Calculated properties

HISS gives a Si dangling bond (backed by one Ge, one O and one Si) with B in place of the Si near the interface of SiO2 on Si0.5Ge0.5(001) strained to Si (0.7 Å into the Si0.5Ge0.5 from interface 2) (remark: one site in one model; not checked against measurements) a passivation reaction energy (negative if exothermic) exchanging atoms with α-rhombohedral B and Si (Fermi level at mid-gap of Si0.5Ge0.5) of -0.44 eV.
HISS gives a Si dangling bond (backed by two Si and one Ge) with B in place of the Si near the interface of HfO2/SiO2 on Si0.75Ge0.25(001) strained to Si (0.5 Å into the Si0.75Ge0.25 from interface 1, the upper (001) face of Si0.75Ge0.25 against SiO2) (remark: one site in one model; not checked against measurements) a passivation reaction energy (negative if exothermic) exchanging atoms with α-rhombohedral B and Si (Fermi level at mid-gap of Si0.75Ge0.25) of 0.84 eV.
r2SCAN predicts that B replacing the dangling-bond Si (backed by two Si and one O) near HfSiO4 on Si(001) (0.6 Å into the Si from interface 2, the lower (001) face of Si against HfSiO4) (remark: one site in one model; not checked against measurements) has a passivation reaction energy (negative if exothermic) exchanging atoms with α-rhombohedral B and Si (Fermi level at mid-gap of Si) of -0.37 eV.